Computed values

Compound  System  Theory  Internuclear distance of the ruthenium-oxygen bond [Å]  Minimum Ru–Ru bond length [Å]  Longest Ru–Ru bond length [Å]  Substrate–adsorbate bond distance d(Ru–N) [Å]
Ru(0001), with a quarter layer of O in hcp hollows (2×2)  surface Ru atom (bonded to O and 9 Ru, and to N of the adsorbate; 0.9 Å below the adsorbate-free surface's top heavy atom; one of 2 alike) beside intact adsorbed Hf(NEtMe)4, coverage 0.57 per nm²  r2SCAN+rVV10  2.10  2.53  3.05  2.26